Computed values

DFT (r2SCAN) run on SrLaON (Pmma), at 300 K finished: lattice thermal conductivity = 11 W/mK, isotopically pure κ_ph = 11 W/mK, κ_L at 100 nm grain size = 6.0 W/mK, thermal diffusivity of the lattice = 6.0 mm²/s, isochoric volumetric heat capacity = 1.77 MJ/(m³ K), heat-capacity-weighted relative anharmonic linewidth (% of phonon frequency) = 2.6
r2SCAN+rVV10 run on AsGaGeSe (P3m1), temp. 300 K finished: lattice thermal conductivity = 18 W/mK, isotopically pure κ_ph = 19 W/mK, κ_L at 100 nm grain size = 8.6 W/mK, thermal diffusivity of the lattice = 11 mm²/s, isochoric volumetric heat capacity = 1.59 MJ/(m³ K), heat-capacity-weighted relative anharmonic linewidth (% of phonon frequency) = 0.59
DFT (r2SCAN) run on SrScO(BO3) (Pnma), at 600 K finished: lattice thermal conductivity κ_L in the a direction = 2.2 W/mK, b-axis lattice thermal conductivity = 4.0 W/mK, lattice thermal conductivity along the c axis = 2.2 W/mK
r2SCAN+rVV10 run on AlOCl (aluminum oxide chloride) (Pca2_1), temp. 300 K finished: lattice thermal conductivity κ_L in the a direction = 7.7 W/mK, b-axis lattice thermal conductivity = 0.52 W/mK, lattice thermal conductivity along the c axis = 9.1 W/mK
DFT (r2SCAN) run on BaCuO7Te2 (Ama2), temp. 600 K finished: lattice thermal conductivity κ_L in the a direction = 3.5 W/mK, b-axis lattice thermal conductivity = 1.0 W/mK, lattice thermal conductivity along the c axis = 2.5 W/mK
r2SCAN+U run on CrO6SbTi (P4_2nm), temp. 600 K finished: lattice thermal conductivity = 9.7 W/mK, isotopically pure κ_ph = 9.7 W/mK, κ_L at 100 nm grain size = 6.6 W/mK, thermal diffusivity of the lattice = 2.7 mm²/s, isochoric volumetric heat capacity = 3.52 MJ/(m³ K), heat-capacity-weighted relative anharmonic linewidth (% of phonon frequency) = 2.4
DFT (r2SCAN) run on BCu2GaSe4 (I-4), temp. 600 K finished: lattice thermal conductivity κ_L in the a direction = 2.5 W/mK, b-axis lattice thermal conductivity = 2.5 W/mK, lattice thermal conductivity along the c axis = 2.6 W/mK
DFT (r2SCAN) run on AlN (aluminum nitride) (R3m), temp. 600 K finished: lattice thermal conductivity κ_L in the a direction = 98 W/mK, b-axis lattice thermal conductivity = 98 W/mK, lattice thermal conductivity along the c axis = 74 W/mK